Computed values

Formula, Symmetry, Case, Functional, Bader charge of Cr (in the lowest state) [e], Magnetic moment of Cr (in the lowest state) [μB], Relaxation volume (in the lowest state) [Å³], Shortest Cr-C distance (in the lowest state) [Å]
NbC, Fm-3m, "Cr migration by the vacancy mechanism, on Nb's site, paired with a vacancy of Nb", DFT-r2SCAN, 1.37, 2.36, -6.1, 2.15